Simulation summary

a-InGaZnO₄ obtained at a quenching rate of 270 K ps⁻¹, Ga atom (with a share of the trapped electrons; neighbours O at 1.84, 1.84 and 1.86 Å; nearest metal In at 2.57 Å; 3.54 Å from the defect) at interstitial H (charge -1; as a hydroxyl; nearest metals Zn at 2.6 Å, Zn at 2.7 Å, Zn at 2.8 Å, In at 2.9 Å and In at 3.3 Å); LAK ΔSCF on r²SCAN geometries (remark: not checked against measurements; a learned potential made the glass; metals trap two of the electrons, and in HSE06 such forms are almost never as stable as charge +1; includes a lasting rearrangement of the glass; without the cell's charged background, about 0.2 eV higher per unit of positive charge); ΔE_B(Ga 2p) with respect to the pristine-film Ga average: -0.83 eV